Calculated properties

Compound, Space group, System, Theory, Remark, Result
alpha-quartz silicon(IV) oxide, -, "P_Si, net spin 1 μB at charge 0 and 0 μB at charge -1, in a metastable form at charge 0", HSE06 + one-dimensional multiphonon theory, "one charge is never the lowest (negative U); one vibration describes it poorly; such values missed their lab check badly, and real capture can be far faster", "direct MPE electron capture cross section at 300 K (initial charge 0) 4.2e-14 cm²; direct MPE electron capture cross section at 150 K (initial charge 0) 6.1e-14 cm²; direct MPE electron capture cross section at 450 K (initial charge 0) 3.2e-14 cm²; electron capture coefficient C_n at 300 K by direct multiphonon capture, initial charge state 0 7e-07 cm³/s; activation energy of the electron capture cross-section near 300 K, charge state 0 -0.02 eV"
c-elemental silicon, -, "Hᵢ, net spin 1 μB at charge 0 and 0 μB at charge -1, in a metastable form at charge 0", r²SCAN + one-dimensional multiphonon theory with HSE06 coupling, "one charge is never the lowest (negative U); other routes probably dominate; such values missed their lab check badly, and real capture can be far faster", direct MPE electron capture cross section at 300 K (initial charge 0) 1.7e-17 cm²
monoclinic HfO2, P21/c, "interstitial H next to interstitial N, net spin 1 μB at charge +1 and 0 μB at charge 0, in a metastable form at charge 0", HISS + one-dimensional multiphonon theory with HSE06 coupling, "one charge is never the lowest (negative U); the host also self-traps holes; near or past the s-wave limit, so it only shows fast capture; depends on where the coupling is taken; such values missed their lab check badly, and real capture can be far faster", "direct multiphonon hole capture cross-section at 300 K, charge state 0 4e-17 cm²"
alpha-aluminum(III) oxide, R-3c, "Cr_Al, net spin 1 μB at charge +2 and 2 μB at charge +1", HISS + one-dimensional multiphonon theory with HSE06 coupling, "such values missed their lab check badly, and real capture can be far faster", "direct multiphonon hole capture cross-section at 300 K, charge state +1 1.6e-22 cm²"
4H-carborundum, -, "Auᵢ, net spin 0 μB at charge +1 and 1 μB at charge 0, in a metastable form at charge +1", r²SCAN + one-dimensional multiphonon theory with HSE06 coupling, "one charge is never the lowest (negative U); from an extrapolated curve; such values missed their lab check badly, and real capture can be far faster", direct MPE electron capture cross section at 300 K (initial charge +1) 4.6e-14 cm²
beta-trisilicon tetranitride, -, "Cᵢ, net spin 0 μB at charge +2 and 1 μB at charge +1", HISS + one-dimensional multiphonon theory with HSE06 coupling, "such values missed their lab check badly, and real capture can be far faster", "direct multiphonon hole capture cross-section at 300 K, charge state +1 8.3e-19 cm²"
wurtzite gallium mononitride, P6₃mc, "Wᵢ, net spin 2 μB at charge +2 and 1 μB at charge +1, in a metastable form at charge +1", r²SCAN + one-dimensional multiphonon theory with HSE06 coupling, "from an extrapolated curve; near or past the s-wave limit, so it only shows fast capture; such values missed their lab check badly, and real capture can be far faster", direct MPE electron capture cross section at 300 K (initial charge +2) 3.8e-14 cm²
monoclinic gallium sesquioxide, -, "V_Ga, on the Ga site with 4 O neighbours at a mean 1.84 Å, net spin 1 μB at charge -2 and 0 μB at charge -3, in a metastable form at charge -3", DD-r²SCAN + one-dimensional multiphonon theory with HSE06 coupling, "one charge is never the lowest (negative U); an unsure charge correction; the host also self-traps holes; from an extrapolated curve; other routes probably dominate; near or past the s-wave limit, so it only shows fast capture; such values missed their lab check badly, and real capture can be far faster", "direct multiphonon hole capture cross-section at 300 K, charge state -3 6.2e-20 cm²"
sinoite (disilicon dinitride oxide), -, "V_O, net spin 1 μB at charge -1 and 0 μB at charge -2", HISS + one-dimensional multiphonon theory with HSE06 coupling, "a lower electronic state was found; depends on where the coupling is taken; such values missed their lab check badly, and real capture can be far faster", direct MPE electron capture cross section at 300 K (initial charge -1) 4e-22 cm²
cubic diamond (carbon), -, "Ge_C-V_C associate, net spin 1 μB at charge +1 and 2 μB at charge 0", r²SCAN + one-dimensional multiphonon theory with HSE06 coupling, "other routes probably dominate; such values missed their lab check badly, and real capture can be far faster", "direct multiphonon hole capture cross-section at 300 K, charge state 0 8.9e-16 cm²"
monoclinic zirconium(IV) oxide, -, "Fᵢ, net spin 1 μB at charge 0 and 0 μB at charge -1, in a metastable form at charge -1", HSE06 + one-dimensional multiphonon theory, "the host also self-traps holes; from an extrapolated curve; near or past the s-wave limit, so it only shows fast capture; such values missed their lab check badly, and real capture can be far faster", "direct multiphonon hole capture cross-section at 300 K, charge state -1 1.3e-14 cm²; direct multiphonon hole capture cross-section at 150 K, charge state -1 2.6e-14 cm²; direct multiphonon hole capture cross-section at 450 K, charge state -1 8.3e-15 cm²; direct multiphonon hole capture coefficient at 300 K for the defect in charge state -1 8.2e-08 cm³/s; activation energy of the hole capture cross section near 300 K for charge state -1 -0.03 eV"